{"formula": "wurtzite ZnO doped with Sn (2.08% of cation sites), charge-compensated by cation vacancies (2.08% of cation sites)", "case": "zero stress, one Zn46SnO48 special quasirandom structure (SQS)", "xc": "DFT (r2SCAN)", "remark": "not checked against measurements", "clamped static relative permittivity perpendicular to the c axis": 9.03, "static dielectric constant parallel to c at constant strain, ε∥^S": 10.05}
{"formula": "wurtzite-structure GaN containing 16.7 at.% beryllium and 16.7 at.% hafnium relative to total cations", "case": "zero stress, one Ga32Be8Hf8N48 special quasirandom structure (SQS)", "xc": "DFT (r2SCAN)", "remark": "not checked against measurements", "clamped static relative permittivity perpendicular to the c axis": 11.14, "static dielectric constant parallel to c at constant strain, ε∥^S": 14.49}